{"compound": "Sc2Zr2BiAs", "space_group": "I4mm", "system": "P substituting for Bi, 1 in 5", "method": "HSE06", "density of states within about 0.4 eV of the Fermi energy [states/eV per atom]": 0.676}
{"compound": "V5RhSi2", "space_group": "P-4m2, no. 115", "system": "neutral vacancy on the Si sublattice (v_Si), 32 atoms per supercell, pure elements as reference", "method": "PBEsol", "energy of formation [eV]": 4.36}
{"compound": "Nb6IrNi", "space_group": "Pm-3, no. 200", "system": "Ir-site Au (Au_Ir), substituted fraction x = 1/4", "method": "r²SCAN", "length of lattice vector a [angstrom]": 5.119, "average nearest-neighbor distance at the 12-coordinate dopant site [angstrom]": 2.898, "per-atom volume change ΔV/V_0 [%]": 0.606}
{"compound": "ordered CuIn0.5Al0.5Te2", "space_group": "I-4, no. 82", "system": "(100) surface, 6.1 Å thick film", "method": "HSE06", "electron affinity χ [eV]": 3.78}
{"compound": "In3AlAs4", "space_group": "P3m1", "system": "(11-20) surface, 8.4 Å film", "method": "PBEsol", "electron affinity χ [eV]": 3.94}
{"compound": "CeIrSb", "space_group": "Pnma", "system": "(010) surface, 4.5 Å film", "method": "MS-B86bl", "remark": "doubtful: it includes the strain energy of another functional's geometry", "surface formation energy [J m⁻²]": 1.01}
{"compound": "Sr2CaV2O7", "space_group": "Amm2, no. 38", "method": "HSE06", "remark": "doubtful: it includes the strain energy of another functional's geometry", "mixing enthalpy with respect to I4/mmm Sr3V2O7 and I4/mmm Ca3V2O7 [meV atom⁻¹]": 8.725}
{"compound": "AgCu", "space_group": "R-3m", "system": "Ir substituting for Cu, 1 in 16", "method": "PBEsol", "substitution energy E_sub [eV]": 0.61}
{"compound": "indium orthoniobate", "space_group": "Pnc2, no. 30", "method": "r2SCANh", "calculated width of the largest electronic gap close to E_F [eV]": 4.781, "calculated HOMO-LUMO energy gap ΔE_HL [eV]": 4.781}
{"compound": "wurtzite magnesium monosulfide", "system": "(11-20) surface, 14.1 Å thick film", "method": "PET-OMAD-S (machine-learned potential)", "surface formation energy [J m⁻²]": 0.58}
{"compound": "Bi2ScAlO6", "space_group": "R3", "method": "PBEsol", "mixing enthalpy with respect to R3c BiAlO3 and R3c BiScO3 [meV atom⁻¹]": 7.935}
{"compound": "MnGaGe", "space_group": "I4/mmm", "method": "r²SCAN", "length of lattice vector a [angstrom]": 4.008, "unit-cell parameter c [angstrom]": 11.78}
{"compound": "δ-Al3Ni2", "space_group": "P-3m1", "system": "Co substituting for Ni, 1 in 18", "method": "HSE06", "density of states within about 0.4 eV of the Fermi energy [states/eV per atom]": 0.220}
{"compound": "ordered Hf0.5Zr1.5CN", "space_group": "Pmm2, no. 25", "method": "r2SCAN+SOC", "density of states within about 0.4 eV of the Fermi energy [states/eV per atom]": 0.225}
{"compound": "Pb4Cd3SeTe6", "space_group": "P-1, no. 2", "system": "neutral H interstitial (H_i), 28 atoms per supercell, pure elements as reference", "method": "PBEsol", "energy of formation [eV]": 1.09}
{"compound": "SrMg2Y", "space_group": "P4/mmm", "system": "(110) surface, 8.4 Å film", "method": "HSE06", "calculated band gap [eV]": 0.00}
{"compound": "BeAg2SnSe4", "space_group": "I-4, no. 82", "method": "r²SCAN", "directional harmonic mean hole mass ⟨1/m_h*⟩⁻¹ [m0]": 0.347}
{"compound": "ordered PbSbO2I0.5Cl0.5", "space_group": "Amm2, no. 38", "method": "PBEsol", "remark": "doubtful: two programs disagree under PBEsol", "effective mass of electrons [m0]": 0.32}
{"compound": "CrSb3Se4S4", "space_group": "C2/m", "method": "revTPSS", "calculated band gap [eV]": 0.00}
{"compound": "Ge5Si2", "space_group": "Cm, no. 8", "system": "neutral vacancy on the Si sublattice (V_Si) (site 2 of 4), Ge-rich limit, 42-atom supercell", "method": "SevenNet-l3i5 (machine-learned potential)", "energy of formation [eV]": 1.46}
{"compound": "Fe6Mn2Co", "space_group": "R-3, no. 148", "method": "r²SCAN", "remark": "doubtful: the cell isn't fully relaxed", "density of states within about 0.4 eV of the Fermi energy [states/eV per atom]": 0.913, "electron spin polarization in an energy window around E_F [%]": -25.89, "largest on-site spin moment [Bohr magnetons]": 3.159, "mixing enthalpy with respect to P-3m1 Fe2Co and P-3m1 Fe2Mn [meV atom⁻¹]": -8.863}
{"compound": "Ti4MoWCr6", "space_group": "I4/mmm", "method": "MACE-MPA-0 (machine-learned potential)", "compression modulus [GPa]": 187}
{"compound": "Cs4Rb2SbBi", "space_group": "P-6m2, no. 187", "system": "Cs-site Ba (Ba_Cs) (next to 1 Bi, 4 Cs, 3 Rb and 3 Sb), substituted fraction x = 1/16", "method": "rev-vdW-DF2", "remark": "doubtful: it includes the strain energy of another functional's geometry", "substitution energy E_sub [eV]": -0.10}
{"compound": "NiAg2Al5", "space_group": "R3m, no. 160", "system": "(11-20) surface, 4.3 Å thick film", "method": "r²SCAN", "remark": "doubtful: the cells may differ in a second way, such as a distortion that only some of them made, so their differences needn't come from the stated change", "density of states within about 0.2 eV of the Fermi energy [states/eV per atom]": 0.369}